First-principles data

1. amorphous Ga-Zn-O with Ga:Zn = 1:5, Zn atom (bonded to 3 O; to 4 O without the defect; 3.14 Å from the defect) at an O vacancy holding one H (charge -1; as H on metal; the missing O was bonded to 1 Ga and 2 Zn; nearest metals Ga at 1.5 Å, Zn at 1.5 Å, Zn at 1.9 Å, Zn at 3.1 Å and Zn at 3.2 Å): DFT (r2SCAN) (remark: such values missed their lab check; a learned potential made the glass; it may ionize in a larger cell; metals trap two of the electrons, and in HSE06 such forms are almost never as stable as charge +1) ⁶⁷Zn NMR quadrupolar coupling parameter C_Q 47.1 MHz, EFG asymmetry parameter η 0.51
2. a-InGaZnO4 cooled at a rate of 3 × 10¹² K/s, O atom (bonded to 1 In, 2 Ga and 1 Zn; 3.23 Å from the defect) at an O vacancy holding one H (charge -1; as H on metal; the missing O was bonded to 2 Ga and 2 Zn; nearest metals Ga at 1.6 Å, Zn at 1.7 Å, Zn at 2.0 Å, Ga at 2.5 Å and Zn at 3.4 Å): DFT (r2SCAN) (remark: such values missed their lab check; a learned potential made the glass; it may ionize in a larger cell; metals trap two of the electrons, and in HSE06 such forms are almost never as stable as charge +1) oxygen-17 quadrupolar coupling C_Q -3.25 MHz, EFG asymmetry parameter η 0.71
3. unsupported (010) nanosheet comprising 6 cationic layers of orthorhombic Pbcn-Hf0.5Zr0.5O2, indexed with a = 4.9 Å, b = 5.7 Å, c = 5.2 Å, alternating Hf/Zr layers, coverage of 2 H2O per 26 Å² surface cell on each side: HSE06 on r2SCAN+rVV10 geometries (remark: the same calculation in r2SCAN+rVV10 missed its lab check; the bare film is only metastable; it may have no barrier to the lower form; only metastable) energy of adsorption on the initially bare film, per H2O (negative when energetically favoured) -1.082 eV
4. Mo(110) (clean), band of the C-H stretch of CH bonded to two C and Mo (2 modes per cell) at the reacting site after the step C5H5* → C5H4* + H* (earlier: Cp is adsorbed alone), in-plane cell area of 1.1 nm²: rev-vdW-DF2 (remark: not checked against measurements; the product may have lower forms) IR intensity per cell with the field normal to the surface 0.0 km/mol
5. amorphous Ga-Zn-O with Ga:Zn = 2:1, O atom (bonded to 3 Ga; 3.70 Å from the defect) at an O vacancy holding one H (charge -1; as H on metal; the missing O was bonded to 2 Ga and 1 Zn; nearest metals Ga at 1.6 Å, Zn at 1.8 Å, Ga at 3.1 Å, Zn at 3.4 Å and Ga at 3.5 Å): DFT (r2SCAN) (remark: such values missed their lab check; a learned potential made the glass; metals trap two of the electrons) oxygen-17 quadrupolar coupling C_Q 4.93 MHz, EFG asymmetry parameter η 0.68
6. amorphous In-Zn-O with In:Zn = 1:2, O atom (bonded to 1 In and 3 Zn; 3.86 Å from the defect) at interstitial H (charge -1; as H on metal; nearest metals Zn at 1.7 Å, In at 2.0 Å, Zn at 2.7 Å, In at 2.8 Å and Zn at 2.9 Å): DFT (r2SCAN) (remark: not checked against measurements; a learned potential made the glass; usually not the lowest form at this charge; includes a lasting rearrangement of the glass; without the cell's charged background, about 0.2 eV higher per unit of positive charge; with the core hole its sign may differ) initial-state O 1s core-level binding energy shift relative to the O average in the defect-free film 0.08 eV, initial-state O 1s core-level binding energy shift relative to the same atom in the defect-free structure -0.17 eV
7. zinc blende AlN with Mg on 12.5% of the cation sites and compensating vacancies on 4.17% of the N sites, stress-free, one quasi-random Al42Mg6N46 cell: r2SCAN+rVV10 Al effective coordination number 3.9, average bond distance of Al to its bonded neighbors 1.888 Å, Mg effective coordination number 3.3, average bond distance of Mg to its bonded neighbors 2.000 Å, N effective coordination number 3.9, average bond distance of N to its bonded neighbors 1.897 Å
8. surface reaction Al(CH3)2* + NiCl2* ⟶ Al(CH3)2Cl* + NiCl* on the Al-terminated Ni2Al3(10-11) slab: harmonic transition-state theory on optB88-vdW//rev-vdW-DF2 (remark: the same calculation in rev-vdW-DF2 missed its lab check on barriers; the saddle is only one stage's, and another may be higher; DFT didn't follow the whole path) 200 °C forward rate constant per site at unit coverages, log10(k/s⁻¹) 11.0, 300 °C forward rate constant per site at unit coverages, log10(k/s⁻¹) 11.1, 400 °C forward rate constant per site at unit coverages, log10(k/s⁻¹) 11.2, log₁₀(k_−1/s⁻¹), reverse step, per site with θ = 1 for each reacting adsorbate, T = 300 °C 9.5
9. initially bare bixbyite Y2O3(111), after adsorbing 4.6 HBr per nm², 1.94 nm² cell: r2SCAN+rVV10 (remark: a rebuilt layer, which a real surface needn't reach) mean Bader charge of added Br bonded to 3 Y -0.75 e, r(Br-Y), average bond length for added Br atoms bonded to 3 Y 3.015 Å
10. amorphous In-Ga-Zn-O (In:Ga:Zn = 2:1:1), Zn atom (bonded to 6 O; 3.62 Å from the defect) at an O vacancy holding one H (charge -1; as H on metal; the missing O was bonded to 1 In and 2 Ga; nearest metals Ga at 1.9 Å, Ga at 2.0 Å, In at 2.3 Å, In at 3.0 Å and Zn at 3.5 Å): HSE06 on r2SCAN geometries (remark: such values missed their lab check; a learned potential made the glass; it may ionize in a larger cell; metals trap two of the electrons, and in HSE06 such forms are almost never as stable as charge +1) ⁶⁷Zn NMR quadrupolar coupling parameter C_Q 9.0 MHz
11. diffusion of the interstitial H along the Σ5 (310)[001] symmetric tilt grain boundary in fluorite NiSi2: DFT (r2SCAN) (remark: not checked against measurements) segregation energy relative to the same defect in bulk NiSi2 (negative = favourable) -1.25 eV
12. Co (P63/mmc), in tension along [2-1-10], other stresses relaxed: DFT-PBEsol total magnetic moment of the 2-atom cell at a tensile strain of 8.1% 3.21 Bohr magnetons, total magnetic moment of the 2-atom cell at a tensile strain of 8.8% 3.22 Bohr magnetons, total magnetic moment of the 2-atom cell at a tensile strain of 10% 3.24 Bohr magnetons
13. SiH2Cl2* → SiH2Cl* + Cl* elementary reaction on Si-terminated CoSi2 ((111) facet) with 3.4 ethylcyclopentadienyl groups per nm² preadsorbed, in-plane cell area 1.49 nm²: RPBE//rev-vdW-DF2 (remark: not checked against measurements; the layer rearranges into a lower form than its reference; the layer has a lower arrangement that the search missed) reaction energy at infinite separation of the adsorbed species 1.18 eV
14. one Se atom on free-standing monolayer h-BN with an O-substituted single B vacancy (its 3 rim atoms replaced by O), at the penetration transition state: r2SCAN+rVV10 (remark: bonds of the sheet break open) perpendicular distance to the sheet mid-plane 0.70 Å, AIM atomic charge q(Se) 0.01 e, on-site magnetic moment of Se within the PAW radius 0.00 Bohr magnetons, closest Se···O contact distance between guest and sheet 1.87 Å, closest Se···B contact distance between guest and sheet 1.91 Å, largest sheet-atom displacement 1.48 Å
15. reaction Cu(CF3C(O)CC(CF3)O)(vtms)* → Cu(vtms)* + CF3C(O)CC(CF3)O* on Al/Cu-terminated θ-CuAl2(101), vtms: vinyltrimethylsilane, SiC5H12: optB88-vdW//rev-vdW-DF2 (remark: this method puts whole depositions too far uphill; a bond is so stretched that an adsorbate may be little more than its pieces) reaction energy at infinite separation of the adsorbed species -0.64 eV
16. Ir(111) (clean surface), C atom (bonded to 3 H and N; C-N 1.47 Å; one of 5 alike) of intact adsorbed Al(NMe2)3, at a coverage of 0.98/nm²: r2SCAN on r2SCAN+rVV10 geometries atoms-in-molecules (AIM) charge on C in the ground state 0.35 e, net Bader charge of the core-ionized carbon atom, core-hole charge included -0.79 e, gain in QTAIM electron population of the adsorbate due to the core hole (exaggerates the charge transfer) 0.51, range (max − min) of C 1s shifts over like atoms in the initial-state approximation 0.37 eV